cesium lutetium oxide (CsLuO2) in P2_1/m, No. 11 (temperature: 300, carriers: holes, doping: 19) was studied in strained cells' stresses (r2SCAN+rVV10), where its longitudinal modulus used as AMSET input equals 88 GPa.